Calculated properties

CaAg (Cmcm) was studied in DFT (r2SCAN) (remark: not checked against measurements), where its Ca s contribution to the projected density of states at the Fermi level equals 30 %, its PDOS_Ca-p(E_F)/ΣPDOS(E_F) equals 14 %, its Ca d-orbital share of the PDOS at E_F equals 21 %, its Ag s contribution to the projected density of states at the Fermi level equals 14 %, its PDOS_Ag-p(E_F)/ΣPDOS(E_F) equals 20 % and its Ag d-orbital share of the PDOS at E_F equals 3 %. V_N in sinoite (disilicon dinitride oxide) (ground-state configuration in each charge state) was studied in hybrid DFT (HSE06) (remark: not checked against measurements), where its lowest principal elastic dipole moment at charge -1 and E_F = E_v (positive sign: defect expands the lattice) equals -14.2 eV, its intermediate principal component of the defect elastic dipole in charge state -1, Fermi energy at the valence-band maximum, positive for a defect that expands the host equals 3.4 eV and its largest eigenvalue of the defect force-dipole tensor at charge -1, with the Fermi level at the valence band edge (positive when the defect expands the lattice) equals 8.2 eV. Within r2SCAN with half a core hole, an O atom (neighbours Zn at 1.93 Å (which has 4 O), Zn at 1.96 Å (4 O), Zn at 2.00 Å (4 O), In at 2.26 Å (6 O)) in amorphous In-Zn oxide (In:Zn = 1:3) (defect-free, quenched sample 3, 1 eV broadening, energy scale calibrated to ZnO's measured peak) (remark: such values missed their lab check; a learned potential made the glass) is found to have an E_onset (O K-edge, σ = 0.25 Mb) of 532.06 eV, an O K-edge XAS centroid (528–548 eV) of 538.80 eV, a photon energy of the 1st of 3 absorption maxima at the oxygen K edge of 533.9 eV, an absorption peak position E_peak at the O K edge (peak 2 of 3) of 535.8 eV and an E_peak (O K-edge absorption, peak 3 of 3) of 540.4 eV. Within r2SCAN+rVV10, an MFM capacitor at 0 V (ferroelectric: tetragonal P4mm KNbO₃ (001), both electrodes: V (001)) (17 cation planes thick, ending in NbO2, bcc V strained to fit the film, abrupt single-domain model, planes counted from the interface that the polarization points away from) (remark: not checked against measurements; the electrode is strained by up to 5.8%) is found to have a PDOS of cation plane 13 at the Fermi level of 0.0022 per eV per cation, a PDOS of cation plane 14 at the Fermi level of 0.00018 per eV per cation, a PDOS of cation plane 15 at the Fermi level of 0.013 per eV per cation, a PDOS of cation plane 16 at the Fermi level of 0.0016 per eV per cation and a PDOS of cation plane 17 at the Fermi level of 0.19 per eV per cation. Within HSE06 on r2SCAN geometries, a Ga atom (neighbours O at 1.82, 1.83 and 1.87 Å; H at 1.71 Å; nearest metal Ga at 2.82 Å; 1.68 Å from the defect) at an O vacancy holding one H (charge 0; as H on metal; the missing O was bonded to 3 Ga; nearest metals Ga at 1.7 Å, Ga at 1.9 Å, Ga at 2.2 Å, Zn at 3.1 Å and Ga at 3.1 Å) in amorphous Ga-Zn-O with Ga:Zn = 2:1 (remark: not checked against measurements; a learned potential made the glass; this method's Ga and In couplings were 30 to 70% too small in two measured radicals; the isotropic part lacks core polarization; this form is never the stable one in HSE06) is found to have a ⁶⁹Ga isotropic HFC constant of 78.0 MHz, a ⁶⁹Ga hyperfine tensor eigenvalue closest to zero of 59.0 MHz, a principal value of A(⁶⁹Ga) with the second-largest magnitude of 63.0 MHz and a largest-magnitude ⁶⁹Ga A-tensor principal component of 114 MHz. Within r2SCAN+rVV10, Li-Ga co-doped h-BN-like ZnO (8.33% Li, 8.33% Ga of cation sites), constrained to be planar (σ = 0, single SQS configuration, Zn₄₀Li₄Ga₄O₄₈) (remark: not checked against measurements) is found to have a unit-cell parameter a of 3.399 angstrom and a c lattice parameter of 4.416 angstrom. The (v_O–Zr_Si) defect complex in low quartz (silica) (charge -1, spin 1/2, about C1 symmetry, nucleus: O with 2 Si at 1.59 to 1.68 Å, 3.81 Å from the atom with the most spin) was studied in PBEsol on HSE06 geometries, where its a_iso(¹⁷O) equals -19.0 MHz, its b(¹⁷O) in A∥ = a + 2b equals -1.83 MHz, its ¹⁷O quadrupole coupling constant equals -4.74 MHz and its spin density integrated over the atom's Voronoi cell equals 0.018 electrons. gaseous Ta(SiH3)Cl4 was studied in PBE0-D3(BJ), where its electric dipole moment equals 0.41 D, its E(HOMO) equals -7.73 eV, its computed HOMO-LUMO separation equals 4.50 eV, its ZPVE equals 77.9 kJ mol⁻¹, its standard molar entropy S°_m(298 K) equals 448 J/(mol K) and its harmonic ν̃ of the most intense IR band equals 848 cm-1. Within hybrid DFT (HSE06), Os on Si's site in β-Si3N4 (P63/m) (net spin 1 μB at charge +1 and 0 μB at charge 0) (remark: from an extrapolated curve; such barriers missed their lab check, and real ones can be far lower) is found to have a classical hole trapping barrier from configuration-coordinate potential energy curves, defect charge 0 before capture of 0.30 eV. one Sn atom on free-standing monolayer 1H-MoS2 with O in place of both S atoms of one column (at the transition state for passing through) was studied in r2SCAN+rVV10, where its perpendicular distance from the mid-plane of the sheet equals 1.15 angstrom, its Q_B(Sn) equals 1.17 e, its Sn magnetic moment (Hirshfeld) equals 0.00 μ_B, its M_tot equals 0 μ_B, its shortest Sn-O distance equals 1.92 angstrom and its shortest Sn-Mo distance equals 2.56 angstrom. Within ωB97M-V/SMD//B3LYP-D4, the aqueous cleavage of the Si-O bond of Si(OH)2-O in the ring Si(OH)2O(Si(OH)2O)2 (a cluster model of strained SiO2) by acid hydrolysis with H3O⁺ (3 additional explicit water molecules, 1 M etchant, associative pathway, not the lowest path found) (remark: this method missed its lab check; probably too high, as the hydronium must stay beside the bond) is found to have a Gibbs free energy of activation ΔG‡ at 25 °C for the greatest climb from the reactants or any previously reached minimum of 92.7 kJ mol⁻¹. the reaction NH2* + O* → NH* + OH* on Al-terminated Al3Ta(110) was studied in harmonic transition-state theory on r2SCAN+rVV10//rev-vdW-DF2 (remark: the same calculation in rev-vdW-DF2 missed its lab check on barriers), where its log10 of the forward reaction rate per site in s⁻¹ at unit coverages and 200 °C equals 1.1, its log10 of the forward reaction rate per site in s⁻¹ at unit coverages and 300 °C equals 3.2, its log10 of the forward reaction rate per site in s⁻¹ at unit coverages and 400 °C equals 4.6 and its log10 of the site-normalized backward rate constant in s⁻¹ at unit coverages, 300 °C equals 6.4. Within ωB97X-D3(BJ), gaseous SiEtF3⁻ (doublet, anion of: ethyltrifluorosilane) (remark: the ion is at best metastable) is found to have a net Hirshfeld charge on the Si atom of 0.17 e, a net Hirshfeld charge on the Et ligand of -0.26 e, a least positive Hirshfeld partial charge among the fluorine atoms of -0.31 e, a highest Hirshfeld charge on any F atom of -0.28 e, a Hirshfeld spin density on Si of 0.68 and a Hirshfeld spin population summed over the atoms of the ethyl ligand of 0.09. Within DD-PBE0, N_O in a-InGaZnO₄ (original O-site coordination: 1 Ga + 3 Zn at 1.92, 1.94, 1.99 and 2.06 Å, respectively) (remark: a learned potential made the glass; not checked against measurements, and a related check on crystals missed; a single hole may be bound too weakly; one site in one model) is found to have an effective electron correlation energy (U) of -0.41 eV. *CH₃C(CH₃)NCCH₃ → *CH₃C(CH₂)NCCH₃ + *H on CoSi₂(111) (Si-terminated) was studied in RPBE//rev-vdW-DF2, where its activation barrier relative to the adsorbed reactant equals 1.00 eV. Within transition-state theory on optB88-vdW//r2SCAN+rVV10, the reaction [C6H6N]* + MoCl5 → Cl* + [C6H6N]MoCl4 at a full inhibitor layer of aniline (bound by aniline + OH* → C6H6N* + H2O; 4.5 per nm²), less one molecule per cell, on amorphous Al2O3 with 7.2 OH per nm² (1.11 nm² cell, gas at 10 Pa) (remark: not checked against measurements; from a constrained structure, not a true saddle; one patch of a glass that a learned potential made; the slab has a lower form; with estimated vibrations) is found to have a log10 of the net rate per site in s⁻¹ at 250 °C, ignoring competing reactions of 1.0, a log10 of the net rate per site in s⁻¹ at 400 °C, ignoring competing reactions of 0.2 and a log10 of the net rate per site in s⁻¹ at 550 °C, ignoring competing reactions of -0.2. Within HSE06 on r2SCAN geometries, SnO2 (P42/mnm) with F on 2.08% of the O sites (1.1×10²¹ cm⁻³) (periodic array of neutral dopants, at the undoped r2SCAN lattice, no spin-orbit coupling) (remark: this method missed its lab check) is found to have a computed ΔE_g on doping (host-like band edges) of -0.161 eV. Within r2SCAN+rVV10, O2 adsorbed on W(110), with half a layer of O in threefold hollows (2×1) (coverage 0.88 per nm², intact) (remark: a lower site may have been missed; at best metastable, as a reacted form is lower in r2SCAN+rVV10) is found to have a q_ads (Bader, net) of -1.15 e, an adsorbate-induced work-function shift, Δφ of 0.37 eV and an adsorbate spin magnetic moment from Hirshfeld partitioning (absolute value) of 0.00 μ_B. the gas-phase ion-pair formation e⁻ + CaS → Ca⁺ + S⁻ + e⁻ was studied in PBE0-D3(BJ)//ωB97X-D3(BJ) (remark: not checked against measurements), where its thermodynamic energy threshold E_thr at 0 K equals 7.49 eV. Within HSE06 on r2SCAN+rVV10 geometries, polar o-HfO₂ co-doped on the cation sublattice with Al (6.25%) and Ta (6.25%) ((001) film, 0% biaxial strain, one Hf₂₈Al₂Ta₂O₆₄ SQS) (remark: not checked against measurements) is found to have a computed energy gap (counting any defect levels) of 5.43 eV. Within transition-state theory on optB88-vdW//r2SCAN+rVV10, tetrakis(dimethylamido)titanium adsorbed on a full inhibitor layer of acetylacetone (enol) (bound by Hacac → C5H7O2* + ½ H2; 2.5 per nm²) on clean Ru(0001) (1.57 nm² supercell, gas pressure 10 Pa) (remark: not checked against measurements; with estimated vibrations) is found to have a log10(equilibrium coverage) of the molecularly adsorbed species at 250 °C, as a fraction of sites and with reactions neglected of -5.0. The (Cᵢ–Sn_Si) defect complex in silicon-I (ground-state configuration in each charge state) was studied in hybrid DFT (HSE06), where its Ω_rel at q = 0 equals 19.2 Å3, its lower bound over defect orientations of the formation energy change per unit tensile biaxial strain in the (001) plane, defect charge 0 equals -236 meV/%, its maximum dE_f/dε over defect orientations for biaxial tensile strain in the (001) plane, charge state 0 equals 29 meV/%, its strain sensitivity of the defect formation energy under [110] uniaxial tensile stress, signed minimum over orientations (q = 0) equals -146 meV/% and its dE_f/dε for uniaxial stress ∥ [110] (ε > 0 in tension, q = 0, max. over orientations) equals 65 meV/%. Within B3LYP-D4/C-PCM, the third transition state in the aqueous cleavage of the Si-Ge bond of Si(GeH3)F2-GeH3 (a cluster model of SiGe) by water (3 further explicit waters, in pure water, associative path; at this point: 2 H transfers) is found to have an interatomic distance r(Si-Ge) for the bond to the departing group of 4.298 angstrom and a magnitude of the imaginary wavenumber of 720 cm-1. HfBeSi (P6₃/mmc) (cell and coordinates from the r²SCAN meta-GGA) was studied in r2SCAN+SOC, where its ρλ along the a axis at constant λ equals 67.2 ×10⁻¹⁶ Ω m², its ρ₀λ product along c (constant mean free path approximation) equals 53.7 ×10⁻¹⁶ Ω m² and its resistivity scaling figure of merit ρλ (constant-λ approximation, from orientation-averaged σ) equals 62.0 ×10⁻¹⁶ Ω m². Within RPBE, an individual W adatom at the Pt(111) B-step with triangular microfacets (remark: the same calculation in r2SCAN+rVV10 missed its lab check on metal adatoms; the adatom is metastable, as it's lower once it enters or rearranges the surface; the program warned about an electronic state) is found to have an E_ads at the step foot (vs. free atom, negative = bound) of -6.836 eV. The etch step *Hf + *OH + HCl(g) + H2O(g) → *Hf-Cl + H2O(g) + H2O(g) (HCl turning OH into H2O, with H2O as the proton's relay) on aminated monoclinic HfO₂ (001), bearing 3.8 bridging NH₂ per nm² and 3.8 bridging OH per nm² (surface unit cell of 1.06 nm²) was studied in r2SCAN+rVV10 (remark: not checked against measurements; other bonds change too; the surface is metastable, as it has a lower form), where its ΔE_rxn (separated reactants → separated products) equals 0.80 eV, its reaction energy to the adsorbed products, referenced to the separated reactants, excluding desorption equals -1.91 eV and its E_des of both gaseous products equals 2.71 eV. the reaction N2* → 2 N* on Co/Si-terminated CoSi(100) precovered with 9.4 SiCl per nm² (1.17 nm² cell) was studied in optB88-vdW//rev-vdW-DF2 (remark: not checked against measurements), where its ΔE_rxn (species adsorbed separately) equals 1.31 eV. An O atom (bonded to 4 Ga at 1.91 to 2.24 Å) in amorphous-phase Ga₂O₃ (no defects, quench #4) was studied in DFT (r2SCAN) (remark: such values missed their lab check; a learned potential made the glass), where its ¹⁷O NMR quadrupolar coupling parameter C_Q equals 1.14 MHz and its asymmetry parameter of the nuclear quadrupole interaction equals 0.86. 2H-MoSe₂ (space group P63/mmc) with V replacing 2% of the Mo atoms (3.2×10²⁰ cm⁻³) (bulk layered material, ordered neutral dopants, lattice constants fixed at pristine r2SCAN+rVV10 values, SOC neglected) was studied in LAK on r2SCAN+rVV10 geometries (remark: not checked against measurements), where its number of free holes contributed by each dopant atom equals 1. Within r2SCAN+rVV10, monoclinic Hf₀.₅Zr₀.₅O₂, space group P21/c, with Y on 9.38% and P on 9.38% of cation sites (σ = 0, single SQS configuration, Hf₁₃Zr₁₃Y₃P₃O₆₄) (remark: a more distorted form of the stress-free monoclinic phase is lower) is found to have an average Born effective charge of Y of 3.93 e, an average Born effective charge of Hf of 5.08 e, an average Born effective charge of Zr of 5.23 e, an average Born effective charge of P of 4.54 e and an average Born effective charge of O of -2.49 e. monoclinic (P21/c) Hf0.5Zr0.5O2 with Ce on 9.38% of the cation sites (stress-free, one quasi-random Zr15Hf14Ce3O64 cell) was studied in DFT-LDA, where its smallest pseudocubic lattice constant equals 5.116 angstrom, its middle pseudocubic lattice parameter equals 5.190 angstrom and its longest pseudocubic lattice constant equals 5.266 angstrom. Within r2SCAN-D4//ωB97X-D3(BJ), the gas-phase dissociation nacnac → CH3NC(CH3)CHCCH3 + NMe (parent molecule: the neutral radical of the N,N'-dimethyl-2,4-pentanediiminato ligand) (remark: not checked against measurements) is found to have a BDE at 0 K of 3.94 eV.